crystal & symmetry & case & theory & remark & result \\
\hline
a 2-atom Pd cluster on Cu(111) & - & lowest form found, unreacted with the surface & RPBE & the same calculation in r2SCAN+rVV10 missed its lab check & E$_b$ = [n E$_{adatom}$/slab − E$_{cluster}$/slab − (n − 1) E$_{slab}$]/n 0.13 eV; energy to remove one atom from the cluster as an isolated adatom 0.26 eV; binding energy per atom relative to free atoms (positive = bound) 2.65 eV \\
CH$_2$C(CH)O* dissociation to CH$_2$C(C)O* + H* at the (0001) surface of ruthenium & - & - & harmonic transition-state theory on optB88-vdW//rev-vdW-DF2 & the same calculation in rev-vdW-DF2 missed its lab check on barriers & log10(k$_f$/s⁻¹) at 200 °C 9.7; log10(k$_f$/s⁻¹) at 300 °C 10.3; log10(k$_f$/s⁻¹) at 400 °C 10.8; common logarithm of the rate constant of the back reaction in s⁻¹ per site, at 300 °C and unit coverages 7.6 \\
propane adsorbed on α-cristobalite SiO2(101) with 4.9 single silanols per nm² & - & coverage 0.61 per nm², intact & r2SCAN+rVV10 & - & shortest adsorbate-surface H(ads)···O(surf) contact (non-bonded) 2.72 Å \\
5-layer stack of GaSe in AbbA BccB AbbA BccB AbbA stacking & - & sites lettered from the bottom, anions in capitals & HSE06 on r2SCAN+rVV10 geometries & not checked against measurements & V_2 − V_1 (mean electrostatic potential at each layer's atoms, layers numbered from the bottom) -7.4 mV; V_3 − V_2 (mean electrostatic potential at each layer's atoms, layers numbered from the bottom) 17.0 mV; V_4 − V_3 (mean electrostatic potential at each layer's atoms, layers numbered from the bottom) -17.0 mV; V_5 − V_4 (mean electrostatic potential at each layer's atoms, layers numbered from the bottom) 7.4 mV \\
amorphous InGaZnO4 (cooled at 3 K/ps) & - & Ga atom (bonded to 4 O; 3.87 Å from the defect) at an O vacancy (charge 0; the missing O was bonded to 2 In and 1 Zn; nearest metals Zn at 1.6 Å, In at 1.9 Å, In at 1.9 Å, Ga at 3.3 Å and Zn at 3.6 Å) & DFT (r2SCAN) & such values missed their lab check; a learned potential made the glass & ⁷¹Ga quadrupole coupling constant (C_Q) -10.3 MHz; asymmetry parameter η of the electric field gradient tensor 0.36 \\
bare Mo(110) & - & triethylaluminium adsorbed, 1.12 nm² cell, gas at 10 Pa & transition-state theory on optB88-vdW//r2SCAN+rVV10 & not checked against measurements & base-10 logarithm of the equilibrium fractional coverage of the intact adsorbate at 250 °C, without reactions 0.0 \\
Hf$_{0.5}$Zr$_{0.5}$O$_2$ (Pca2₁) doped with Ce at 6.25% of the cation sublattice & - & (111) film at +3% biaxial strain, one quasi-random Hf15Zr15Ce2O64 cell, lowest unconstrained path found for polarization reversal in 32 formula units & DFT-PBEsol & not checked against measurements & switching barrier E$_b$ 5.1 meV per formula unit \\
bare Co(0001) & - & O atom (in C5O5W; bonded to C; one of 3 alike) of reacted W(CO)6 (split into C5O5W (on Co) and CO (on Co)), coverage 1.19 per nm² & r2SCAN ΔSCF on r2SCAN+rVV10 geometries & its lab check passed, but had no case like this; other products may be lower & O 1s core-level binding energy relative to E$_F$ (calibrated against one experimental peak) 532.16 eV \\
diamond cubic Si & - & substitutional Se atom (Se$_\text{Si}$), charge 0, atom: Si with 3 Si at 2.34 Å and 1 Se at 2.51 Å, 2.5 Å from the defect & r2SCAN ΔSCF & such values missed their lab check; one k-point can split like atoms by about 0.3 eV; the frozen core may make Si's shifts 10 to 20% too large & Si 2p binding energy shift with respect to the pristine bulk 0.22 eV; initial-state term of ΔE$_B$(Si 2p) (defective minus perfect crystal) 0.66 eV; ΔE$_B$(Si 2p) due to final-state effects (vs. the pristine host) -0.44 eV \\
bare TiN(100) & - & butyltrihydroxysilane adsorbed, 1.16 nm² cell & transition-state theory on r2SCAN+rVV10 & not checked against measurements & Arrhenius activation energy of molecular desorption at 250 °C 2.07 eV; log10 of the prefactor of molecular desorption in s⁻¹ at 250 °C 21.5; decadic logarithm of the molecular desorption rate constant in s⁻¹ at 150 °C -3.1; decadic logarithm of the molecular desorption rate constant in s⁻¹ at 250 °C 1.6; decadic logarithm of the molecular desorption rate constant in s⁻¹ at 350 °C 4.8; decadic logarithm of the molecular desorption rate constant in s⁻¹ at 450 °C 7.1 \\
alpha-MgPd3 & I4/mmm & r2SCAN structure & r2SCAN with spin–orbit coupling + Boltzmann transport with a constant relaxation time & the same calculation in r2SCAN missed its lab check on Hall coefficients for a constant mean free path; the mean Hall coefficient's sign depends on the scattering that is assumed & ordinary R$_H$ at 295 K (H ∥ a, low-field limit, negative if electron-like) -2.62 ×10⁻¹⁰ m³/C; ordinary part of the weak-field Hall coefficient at 295 K for H//c (R$_H$ < 0 if electron-like) -3.01 ×10⁻¹⁰ m³/C; 295 K ordinary Hall coeff. (low field, avg. over directions, − for electrons, + for holes) -2.75 ×10⁻¹⁰ m³/C \\
freestanding HfO$_2$ membrane with (110) faces and 6 cation layers, derived from the tetragonal P42/nmc polymorph & - & indexed on a 3.6 × 3.6 × 5.2 Å cell, with 2 HCl taken up on each face per 26 Å² cell & HSE06 on r2SCAN+rVV10 geometries & not checked against measurements; it may have no barrier to the lower form; sensitive to the arrangement of H; only metastable & abs(E$_{vac}$(top face) − E$_{vac}$(bottom face)) 0.00 eV \\